Computed values

galena (PbS) [Fm-3m], boron atom occupying a sulfur lattice site (B_S)
functional: r2SCAN+rVV10
distance from the B atom to its nearest neighbour, S (charge +3): 1.79 Å
displacement of the B atom from the lattice site (charge +3): 2.99 Å